First-principles data

PBE predicts that the (100) face of güggenite (Cu₂MgO₃) (8.1 Å thick film) has an EA of 4.40 eV.
Experimentally, GaSe (phase not stated) has an electron affinity of 3.35 eV. r²SCAN+D3(BJ) gives an atomically thin sheet of gallium(II) selenide (GaSe) (P-6m2, No. 187) (2-layer slab) an EA of 3.77 eV.
r²SCAN0+D4 gives a (11-20)-oriented Al₂GaIn₂P₅ surface (R3m, No. 160) (8.0 Å thick film) an EA of 3.50 eV.
HSE06@PBE predicts that a (11-20)-oriented PbSSnTe surface (R3m, No. 160) (8.8 Å thick film) has an EA of 3.44 eV.
LDA gives a (10-10)-oriented Pb₃SeTe₂ surface (P-3m1, No. 164) (11.8 Å thick film) an EA of 4.43 eV.
LDA gives a (11-20)-oriented ordered Mg₀.₅Zn₀.₅O surface (P3m1, No. 156) (4.9 Å thick film) an EA of 3.84 eV.
LDA gives a (100)-oriented GeN₂OSi surface (P2₁, No. 4) (19.2 Å thick film) an EA of 4.14 eV.
Experimentally, AlAs (F-43m) has an electron affinity of 3.5 eV (300 K). vdW-DF predicts that the (110) face of aluminium arsenide (AlAs) (4.0 Å thick film) has an EA of 3.48 eV.
rev-vdW-DF2 predicts that an atomically thin sheet of tungsten trisulphide (WS₃) (P4/ncc, No. 130) (2-layer slab) has an EA of 4.94 eV.
PBE+D3(BJ) predicts that an atomically thin sheet of ordered Mo₀.₅W₀.₅S₂ (C2/m, No. 12) (1-layer slab) has an EA of 3.98 eV.
PBE+D2 gives the (111) face of cubic diamond (carbon) (d_slab = 4.1 Å, hydrogen termination) an EA of 1.06 eV.
PBEsol+D3(BJ)+U predicts that a sheet of H2ZnO2 (P-3m1) (4 layers) has an EA of 1.28 eV.